Simulation summary

| Formula | System | Theory | Remark | Result |
|---|---|---|---|---|
| Re_Hf point defect in suspended monolayer 1T-HfS2 | - | DFT-HSE06 | r2SCAN+rVV10 and HSE06 give different structures; such sites, shapes and spins missed their lab check | nearest-neighbor Re–S distance in charge state +1 2.30 Å; Bader charge on Re (q = +1) 1.52 e |
| 2H-WS2 | rhenium replacing tungsten (Re(W)) | r2SCAN+rVV10 | this charge state isn't settled | shortest Re–S bond length, q = 0 2.37 Å; Re dopant offset from the lattice site at q = 0 0.13 Å |